Compound	Space group	Method	Calculated energy gap [eV]
TiCrC	#129	HSE	0.0